Computed values

At the DFT-r2SCAN level, Mg8Rh2Ir (space group C2/m) shows a 44 component of the elastic stiffness tensor in Voigt notation of 39.8 GPa, a 55 component of the elastic stiffness tensor in Voigt notation of 16.8 GPa, a 66 component of the elastic stiffness tensor in Voigt notation of 50.9 GPa, a 15 component of the elastic stiffness tensor in Voigt notation of -13.7 GPa, a 25 component of the elastic stiffness tensor in Voigt notation of 14.2 GPa and a 35 component of the elastic stiffness tensor in Voigt notation of 0.8 GPa.